Computed values

formula & system & functional & remark & result \\
\hline
H interstitial close to the Ge(001)/Al2O3 interface & 0.3 Å into the Ge from interface 2, the lower (001) face of Ge against Al2O3, bonded to 1 O at charge +1, bonded to 1 O at charge -1 & hybrid DFT (HSE06) & one site in one model; the H stays a proton, with its electrons on the stack's own atoms; its depth differs with its charge; this method missed its lab check & thermodynamic charge-state transition energy (+1/-1) from the top of the germanium valence band 0.42 eV; E_CBM(Ge) − ε(+1/-1) 0.24 eV; ε(+1/-1) − E_VBM, a-Al2O3 2.68 eV; trap depth below the conduction band of amorphous Al2O3, +1/-1 transition 2.76 eV \\
H interstitial close to the Ge(001)/HfO2 interface & 0.1 Å into the Ge from interface 2, the lower (001) face of Ge against HfO2, bonded to 1 O at charge +1, bonded to 1 O at charge -1 & hybrid DFT (HSE06) & one site in one model; one charge is only metastable; includes a wider rearrangement of the stack; the H stays a proton, with its electrons on the stack's own atoms; its depth differs with its charge; this method missed its lab check & thermodynamic charge-state transition energy (+1/0) from the top of the germanium valence band 2.30 eV; E_CBM(Ge) − ε(+1/0) -1.64 eV; ε(+1/0) − E_VBM, a-HfO2 4.09 eV; trap depth below the conduction band of amorphous HfO2, +1/0 transition 1.46 eV; thermodynamic charge-state transition energy (+1/-1) from the top of the germanium valence band 1.35 eV; E_CBM(Ge) − ε(+1/-1) -0.68 eV \\
near-interface Ge vacancy in GeO2/Ge(001) & Ge side of interface 1, 5.1 Å in, site bound to 4 Ge & HISS & one site in one model; one charge is only metastable; not converged with the cell's size; the same calculation in HSE06 missed its lab check & thermodynamic charge-state transition energy (+1/0) from the top of the germanium valence band -0.18 eV; thermodynamic charge-state transition energy (-2/-3) from the top of the germanium valence band 0.98 eV \\